ScNbFeAl₃ (space group P3̄m1), (202̄1) slab by r2SCAN → surface formation energy 1.78 J/m2